First-principles data

rev-vdW-DF2 gives acac adsorbed on Mo(321) (acac: acetylacetonate) a closest C(ads)–Mo(surf) contact of 2.27 Å, a closest O(ads)–Mo(surf) contact of 2.06 Å, a maximum C-C bond length within the adsorbate of 1.52 Å and a longest carbon-oxygen bond length in the adsorbate of 1.42 Å.